Computed values

CaZrIr4 [Pmma], 2/2 superlattice / DFT-PBEsol / avg. distance from Zr to its 16 NNs 3.084 Å